Computed values

We ran PBE on BaAg2As2 (100) [I4/mmm] (4.5 Å film) (remark: doubtful) and found that its density of states within about 0.2 eV of the Fermi energy is 0.236 states/eV per atom. We ran LDA on a two-dimensional crystal of ZrSeTe [P3m1] (2 layers) and found that its density of states within about 0.2 eV of the Fermi energy is 0.248 states/eV per atom. We ran PBEsol on the (100) surface of Zr5C2N3 [C2/m] (14.6 Å film) and found that its density of states within about 0.2 eV of the Fermi energy is 0.253 states/eV per atom. When a two-dimensional crystal of ordered Zr0.5Ti0.5Se2 [P2/m] (3 layers) is calculated with PBE+SOC (remark: doubtful), the density of states within about 0.2 eV of the Fermi energy is 0.184 states/eV per atom.